TlLaBr₆ (No. 146) was studied in r²SCAN+rVV10, where its total magnetic moment per atom equals 0.00 μB per atom.
V4O7F (Cm) was studied in r²SCAN+U, where its maximum on-site magnetic moment equals 1.39 μB, its magnetization equals 0.47 T and its lowest energy among non-FM spin configurations, referenced to FM equals 18 meV per magnetic atom.
Within r²SCAN+rVV10, MgNiSb (No. 166) is found to have a crystallographic density Dx of 6.22 g/cc, an atomisation energy per atom of 3.56 eV per atom and a Fermi-level density of states of 0.504 per eV per atom.
Within PBEsol+DMFT at 600 K with a fixed double counting, LuCr₂Al₄ (No. 139) (double counting: fixed, kelvin: 600) is found to have a minimum of the magnetic-ion character at the VBM and at the CBM (DMFT, 0 if gapless or if the gap is set by a wide band) of 0.0 %.
Within spin-polarised G₀W₀@HSE06 (with PBE+U's spin-orbit coupling added), CdNiO₂ (No. 166) (start: HSE06) is found to have a HSE06+G0W0 band gap with spin-orbit coupling of 2.35 eV, a conduction-band-edge exchange splitting ΔEex (G₀W₀/HSE06 + SOC) of 0.00 eV and a HSE06+G0W0+SOC energy of the lowest empty d level relative to the conduction band minimum of 2.28 eV.
Within r²SCAN+U, Ba₂MnRhO₆ (No. 225) is found to have a total magnetic moment per atom of 0.58 μB per atom.
NaCaAsO₄ (No. 62) was studied in r2SCAN, where its total magnetic moment per atom equals 0.00 μB per atom.
Within PBE, sodium gadolinium fluoride (No. 141) is found to have a total magnetic moment per atom of 0.00 μB per atom.
Within AFQMC on cohesion (against r²SCAN), aluminum antimonate (No. 109) is found to have a cohesive energy correction ΔE_coh from AFQMC of 0.00 eV per atom.
Within r2SCAN, WRuB (No. 63) is found to have a maximum on-site magnetic moment of 0.56 μB, a magnetization of 0.00 T, a Fermi-level spin polarization magnitude of 0.0 % and a lowest energy among non-FM spin configurations, referenced to FM of -4 meV per magnetic atom.
Within PBE, HfTa₃O₆ (No. 148) (no spin) is found to have an enthalpy of formation of -2.63 eV per atom.
Within r²SCAN linear response, mean field, CsCoO₂ (No. 5) is found to have a molecular-field Néel point from a linear-response calculation of 706 K.
Within r2SCAN, Fe2RhB (Cmcm) is found to have a crystallographic density Dx of 8.54 g/cc, an energy relative to competing phases of 196 meV/atom, an atomisation energy per atom of 5.32 eV per atom and a Fermi-level density of states of 0.49 per eV per atom.
Within PBE, CrB₃O₆ (No. 43) is found to have a mean atomic volume of 8.6 Å³ per atom.
Within r2SCAN, LiScZrO₄ (No. 13) is found to have a crystallographic density Dx of 4.00 g/cc, an energy relative to competing phases of 25 meV/atom and an atomisation energy per atom of 6.67 eV per atom.
Within PBE, BiCrS₃ (No. 63) is found to have a crystallographic density Dx of 5.92 g/cc, an energy relative to competing phases of 42 meV/atom and an atomisation energy per atom of 3.67 eV per atom.
Within r2SCAN, LuSBr (P4/nmm) is found to have a high-frequency dielectric constant ε∞ (r2SCAN) of 4.85.
lead cyanamide (No. 62) was studied in r²SCAN with spin-orbit coupling, where its Eg (r2SCAN+SOC) equals 1.88 eV.
HoLuSc₂O₆ (No. 38) was studied in optB86b-vdW, where its crystallographic density Dx equals 7.50 g/cc.
Y5Au4N (Pmmn) (no spin) was studied in r2SCAN, where its mean atomic volume equals 21.9 Å³ per atom.
Within r²SCAN+rVV10, cuprous bromide-IV is found to have an enthalpy of formation of -0.30 eV per atom. As measured, CuBr (F-43m) has a formation enthalpy of -104.6 kJ/mol, or -0.5421 eV/atom (298 K).
Within r2SCAN, Na₂CdGe (No. 194) is found to have a crystallographic density Dx of 3.76 g/cc, an energy relative to competing phases of 90 meV/atom, an atomisation energy per atom of 1.90 eV per atom and a Fermi-level density of states of 0.17 per eV per atom.
Within r2SCAN, U3CS2 (P-3m1) is found to have an enthalpy of formation of -1.26 eV per atom.
Rb3SbO2Cl4 (P4/mbm) was studied in HSE06, where its calculated VBM–CBM gap equals 3.00 eV.